Simulation summary

Formula & Case & Functional & Result \\
\hline
third transition state in the aqueous cleavage of the Ge-Si bond of Ge(OH)-Si at a corner of a ten-atom cage cut from silicon and capped with H, as on a (111) face, with Si elsewhere (a cluster model of SiGe) by OH⁻ & 3 further explicit waters, etchant at 1 mol/L, associative path; at this point: H transfer & B3LYP-D4/C-PCM & Ge-Si distance (bond to the leaving group) 4.173 Å; magnitude of the imaginary frequency 1440 cm-1 \\
first intermediate in the aqueous oxidation of the Ge-Si bond of Ge(OH)3-SiH3 (a cluster model of SiGe) by H2O2 with NH3 & 3 further explicit waters, etchant at 1 mol/L, its parts already together, multistep oxidation; at this point: with the bond whole & B3LYP-D4/C-PCM & Ge-Si distance (bond to the leaving group) 2.738 Å \\
second intermediate in the cleavage of the Ge–Si bond of the SiGe cluster model Ge(SiH$_{3}$)(OH)$_{2}$-SiH$_{3}$ by OH⁻ in aqueous solution & no further explicit waters, etchant at 1 mol/L, associative path; at this point: with the bond broken and a new group on the center & B3LYP-D4/C-PCM & Ge-Si distance (bond to the leaving group) 4.141 Å \\
Ge(OH)$_{3}$-SiH$_{3}$ cluster model of SiGe at the intermediate of its aqueous Ge-Si bond cleavage by HF with H$_{3}$O⁺ & 3 further explicit waters, etchant at 1 mol/L, its parts already together, associative path; at this point: adduct & B3LYP-D4/C-PCM & Ge-Si distance (bond to the leaving group) 2.394 Å; Ge-F distance (new bond) 1.847 Å; angle between the new bond and the bond to the leaving group 97 degrees \\